{"compound": "Sr3TeS6", "space_group": "C2/m", "method": "HSE06", "mean distance between the tellurium site and the 6 closest atoms [Å]": 2.451}